Computed values

* p(2×1)-O/W(110) (0.5 ML, threefold hollow), Mo atom (in ClMoO2; bonded to 2 O and Cl, and to 2 W of the surface) of reacted MoO2Cl2 (split into ClMoO2 (on W) and Cl (on W)), coverage = 0.88/nm2: r2SCAN ΔSCF on r2SCAN+rVV10 geometries (remark: its lab check passed, but had no case like this; its calibration, in a metal, may not carry over; other products may be lower; less sure for a transition metal in a compound) Mo 3d5/2 binding energy (referenced to the Fermi level, calibrated to one measured line) 229.01 eV
* clean, dimerized Si₀.₅Ge₀.₅(100) with p(2x2) dimer buckling, Sn atom (in C6H18N3Sn; bonded to 3 N, and to Ge of the surface) of reacted Sn(NMe2)4 (split into C6H18N3Sn (on Ge and Si) and C2H6N (on Si)), coverage = 0.82/nm2: r2SCAN ΔSCF on r2SCAN+rVV10 geometries (remark: its lab check passed, but had no case like this; one random arrangement of the alloy; its calibration, in a metal, may not carry over; other products may be lower) BE(Sn 3d5/2) relative to E_vac of the surface prior to adsorption (single-line experimental calibration) 491.33 eV
* aqueous-phase reaction of HF plus H₃O⁺ with the zirconium silicate model cluster ZrF₃–OSi(OH)₃ that breaks the Zr–O bond, 1 M pre-complexed etchant, +3 explicit H2O, new metal-ligand bond forms first: LC-ωPBE-D3(BJ)/SMD//B3LYP-D4 (remark: this method missed its lab check; includes the metal's uptake of water; the metal may hold too few waters; forms with a further bridge, which can be much lower, were left out) reactant-complex free energy at 25 °C, referenced to the free reactants -45.7 kJ mol⁻¹, activation free energy from the separated reactants to the first transition state (Zr–F bond formation) at 25 °C -10.0 kJ mol⁻¹, Gibbs free energy at 25 °C of intermediate Int1 (after the metal binds a new ligand other than water, before bond cleavage) referenced to the infinitely separated reactants -10.8 kJ mol⁻¹, Gibbs free energy change at 25 °C from the separated reactants to the second intermediate, with the bond intact and a new non-water ligand on the metal center -60.2 kJ mol⁻¹, Gibbs free energy change at 25 °C from the isolated reactants to the third transition state (transfer of hydrogen) -57.1 kJ mol⁻¹, Gibbs free energy of the third intermediate (bond intact, new non-water ligand on the metal) relative to the separated reactants at 25 °C -58.6 kJ mol⁻¹
* an intermediate of the gas-phase ligand exchange ScBr3 + TiCl4 → ScBr2Cl + TiBrCl3, singlet, with both the old and the new bonds: ωB97X-D3(BJ) S − ΣS(free reactants) at 298 K, 1 bar -154.3 J/(mol K), Hirshfeld charge of the first reactant fragment -0.01 e
* tantalum silicide (TaSi₂) (#180), Rh impurity, Δμi ≤ 0 and vacancy E_f ≥ 0 as the only bounds on the rich limits, no limits from other compounds: PBEsol on r2SCAN geometries (remark: the same calculation in r2SCAN missed its lab check; this route is in doubt) activation energy for Ta-vacancy-mediated diffusion at equilibrium under Ta-rich conditions, referenced to the most stable site 9.52 eV, activation energy for Ta-vacancy-mediated diffusion at equilibrium under Si-rich conditions, referenced to the most stable site 6.81 eV
* a-HfO₂/a-SiO₂ stack, O atom (bonded to 1 Si at 1.67 Å and 2 Hf at 2.03 to 2.25 Å; 2.9 Å from the defect's centre; 0.2 Å into the amorphous SiO2 from the interface) at an O vacancy with added F (charge +1; 1.2 Å into the amorphous HfO2 from the interface) in a stack: HSE06 (remark: one small model of the interface; includes a wider rearrangement of the stack) ground-state IAO charge of O -0.83 e
* InP (space group F-43m) doped with Ga to 1.2×10²¹ cm⁻³ (6.25% substitution of In), ordered neutral dopants, r2SCAN+rVV10 lattice parameters of the pristine host, spin-orbit coupling neglected: TASK on r2SCAN geometries (remark: not checked against measurements) conduction band velocity normalized to the undoped band's at the level one electron per dopant would reach (corrected for the dopant array's band folding) 1, Bloch spectral weight of the unfolded CB where EF would lie if each dopant donated one electron 95 %, projection of the conduction band onto Ga atoms at the Fermi energy for one electron per dopant atom 5.7 %, host CB weight on the substitution site before doping (at EF for one electron per dopant) 3.3 %
* CN(ads) on Rh(100): RPBE//rev-vdW-DF2 (remark: the same calculation in rev-vdW-DF2 missed its lab check) formation energy w.r.t. CH₄(g) + NH₃(g) + H₂(g) 2.12 eV